Computed values

[HISS + transition-state theory with r2SCAN prefactors] (H2)_i in a-InZnO (In:Zn = 2:1), mean of void-adjacent sites (remark: a learned potential made the glass; not checked against measurements; only 4 of 8 sites gave a value): log10 of the lowest-barrier hop's rate per second (charge 0, from H2 to one H on metal and a hydroxyl, at 100 °C) = 4.6, log10 of the lowest-barrier hop's rate per second (charge 0, from H2 to one H on metal and a hydroxyl, at 250 °C) = 6.7, log10 of the lowest-barrier hop's rate per second (charge 0, from H2 to one H on metal and a hydroxyl, at 400 °C) = 7.8
[HSE06 (relaxed in HSE06) + transition-state theory with r2SCAN prefactors] H at an interstitial site in amorphous In-Ga oxide (In:Ga = 2:1 at. ratio), site-averaged (remark: a learned potential made the glass; not checked against measurements): log10 of the lowest-barrier hop's rate per second (charge +1, the proton moves to another O, at 100 °C) = 4.3, log10 of the lowest-barrier hop's rate per second (charge +1, the proton moves to another O, at 250 °C) = 6.8, log10 of the lowest-barrier hop's rate per second (charge +1, the proton moves to another O, at 400 °C) = 8.2
[r2SCAN + transition-state theory] H at an interstitial site in amorphous Ga-Zn oxide (Ga:Zn = 1:2 at. ratio), site-averaged (remark: a learned potential made the glass; not checked against measurements): log10 of the lowest-barrier hop's rate per second (charge +1, the proton moves to another O, at 100 °C) = 6.2, log10 of the lowest-barrier hop's rate per second (charge +1, the proton moves to another O, at 250 °C) = 8.2, log10 of the lowest-barrier hop's rate per second (charge +1, the proton moves to another O, at 400 °C) = 9.3
[HSE06 + transition-state theory with r2SCAN prefactors] an O vacancy holding two H in amorphous Ga-Zn oxide (Ga:Zn = 5:1), mean over sites (remark: a learned potential made the glass; not checked against measurements): log10 of the lowest-barrier hop's rate per second (charge 0, H moves among the metals, at 100 °C) = 0.9, log10 of the lowest-barrier hop's rate per second (charge 0, H moves among the metals, at 250 °C) = 4.3, log10 of the lowest-barrier hop's rate per second (charge 0, H moves among the metals, at 400 °C) = 6.2
[HISS + transition-state theory with r2SCAN prefactors] O-site vacancy in a low-density amorphous InGaZnO4 model (5.53 g/cm³), site-averaged (remark: a learned potential made the glass; not checked against measurements): log10 of the lowest-barrier hop's rate per second (charge +2, the vacancy moves, at 100 °C) = 2.8, log10 of the lowest-barrier hop's rate per second (charge +2, the vacancy moves, at 250 °C) = 5.7, log10 of the lowest-barrier hop's rate per second (charge +2, the vacancy moves, at 400 °C) = 7.3
[DD-PBE0 + transition-state theory with r2SCAN prefactors] V_O+2H complex in a-InZnO (In:Zn = 1:2), site-averaged (remark: a learned potential made the glass; not checked against measurements): log10 of the lowest-barrier hop's rate per second (charge 0, H moves among the metals, at 100 °C) = 5.9, log10 of the lowest-barrier hop's rate per second (charge 0, H moves among the metals, at 250 °C) = 8.0, log10 of the lowest-barrier hop's rate per second (charge 0, H moves among the metals, at 400 °C) = 9.2
[r2SCAN + transition-state theory] (H2)_i in amorphous In–Ga–Zn–O (In:Ga:Zn = 1:4:1), mean of void-adjacent sites (remark: a learned potential made the glass; not checked against measurements): log10 of the lowest-barrier hop's rate per second (charge 0, from H2 to one H on metal and a hydroxyl, at 100 °C) = 2.5, log10 of the lowest-barrier hop's rate per second (charge 0, from H2 to one H on metal and a hydroxyl, at 250 °C) = 5.2, log10 of the lowest-barrier hop's rate per second (charge 0, from H2 to one H on metal and a hydroxyl, at 400 °C) = 6.7
[r2SCAN + transition-state theory] an interstitial H2 molecule in amorphous In-Ga-Zn oxide (In:Ga:Zn = 2:1:1), mean over sites beside voids (remark: a learned potential made the glass; not checked against measurements): log10 of the lowest-barrier hop's rate per second (charge 0, from H2 to one H on metal and a hydroxyl, at 100 °C) = 6.3, log10 of the lowest-barrier hop's rate per second (charge 0, from H2 to one H on metal and a hydroxyl, at 250 °C) = 7.9, log10 of the lowest-barrier hop's rate per second (charge 0, from H2 to one H on metal and a hydroxyl, at 400 °C) = 8.8